Ge substituting for Sn (site 1 of 3) in La2Pd3ZnSn4 [C222] (1 in 12) was studied in SG4, where its N(E) within ~0.4 eV of EF equals 0.437 states/eV per atom.
BaGa3Si [I4mm] was studied in r²SCAN, where its N(E) within ~0.4 eV of EF equals 0.230 states/eV per atom.